Formula, Space group, Case, Method, Remark, Electron effective mass m* [m₀], measured
Be2LaN2Cl, P-6m2, -, MS2, -, 0.82, -
rhombohedral InGaZnO₄, No. 160, "under uniaxial strain of -3.6% in the [0001] direction, other dimensions fixed", PBEsol, doubtful: the differences between the cells may be largely numerical noise or rounding, 0.20, unstrained InGaZnO4 (amorphous): electron mass 0.34 m_e